{"compound": "tetragonal NiRuY2", "space_group": "P4/mmm, No. 123", "method": "PBEsol", "K0 [GPa]": 108}